Task: estimate the transition-state theory on ωB97M-V//r²SCAN+rVV10 result for bis(ethylcyclopentadienyl)ruthenium adsorbed on a full inhibitor layer of butyltrihydroxysilane (bound by Si(nBu)(OH)3 + H* → SiC4H11O2* + H2O; 2.8 per nm²), less one molecule per cell, on a-SiO₂ (4.1 OH/nm²) (1.45 nm² periodic slab, gas held at 10 Pa) (remark: not checked against measurements; one patch of a glass that a learned potential made; the slab has a lower form; with estimated vibrations).
Answer: log10 of the equilibrium fractional coverage by the intact molecule, ignoring reactions (250 °C) -4.3